With TASK, we obtain for C_O-H complex near the a-HfO2/a-InGaZnO4 interface (3.1 Å into the amorphous InGaZnO4 from interface 1) (remark: one site in one model; a metastable level in HSE06; the glass itself may hold the carrier; the passivant doesn't stay bonded at the defect; includes a wider rearrangement of the stack; its depth differs with its charge; the same calculation in HSE06 missed its lab check) an ε(+4/+3) − E_VBM, a-InGaZnO4 of 1.87 eV and an ε(0/-1) − E_VBM, a-InGaZnO4 of 1.79 eV.
Calculations on carbon on the oxygen site near the interface of a-Al2O3 on a-InGaZnO4 (0.1 Å into the amorphous InGaZnO4 from interface 2) with HISS (remark: one site in one model; one charge is only metastable; the glass itself may hold the carrier; the same calculation in HSE06 missed its lab check) yield an ε(0/-1) − E_VBM, a-InGaZnO4 of 4.30 eV, an ε(0/-2) − E_VBM, a-InGaZnO4 of 4.13 eV and an ε(-1/-2) − E_VBM, a-InGaZnO4 of 3.96 eV.